Simulation summary

Pt4SSe4Te3 in Pm, 2D sheet, layer count 1
functional: HSE06+D3(BJ)
theoretical E_gap: 0.8 eV

Y2Sb in I4/mmm
functional: r2SCAN
theoretical E_gap: 0.0 eV

RhAsTe in P213, (001) surface, 6.2 Å film
functional: PBEsol
theoretical E_gap: 0.3 eV

Ti6Al2O in P-3m1, (0001)-oriented surface, 4.6 Å thick
functional: PBEsol
theoretical E_gap: 0.0 eV